First-principles data

We ran HSEsol on NiMnN2(110) surface (#122) (film thickness 4.5 Å) (remark: doubtful: it includes the strain energy of another functional's geometry) and found that its surface energy is 1.44 J/m2.
When In3RhCa3Ge2(10-10) surface (#189) (film thickness 12.7 Å) is calculated with DFT-r2SCAN, the surface energy is 0.94 J/m2.